DFT results

Formula & Symmetry & Method & Electronic part of the relative permittivity (ε$_{el}$) & Lattice contribution to the static dielectric constant & Refraction index & Birefringence Δn & Electronic zero-frequency reflectivity R(0) & Electronic polarizability [Å³ per formula unit] \\
\hline
ZnCrP$_2$O$_7$ & P$\bar{1}$, No. 2 & r2SCAN+U and HSE06 & 2.97 & 6.07 & 1.72 & 0.030 & 0.070 & 11.6 \\